hexagonal magnesium diboride, uniaxial ε_[1-100] = +4.5%, ε⊥ = 0; PBE; minimum optical phonon frequency ω_min at the Γ point (imaginary modes negative): 305.7 cm-1
Mg3ZnO4 (Cmmm), under uniaxial strain of -1.6% in the [010] direction; rigid-ion Morse (force field); volume per atom: 9 Å3/atom
TiV2NbO8 (Cmm2), +4.5% shear strain between [001] and [100]; r2SCAN+rVV10; magnetic moment: 0.2 μB/atom
Cu2CdSnO4 (C2/m), ε_biax = -1.2% in the (100) plane; PBEsol; longest Sn bond length in the first coordination shell: 2.118 Å; strain along the (100) plane normal: 0.740 %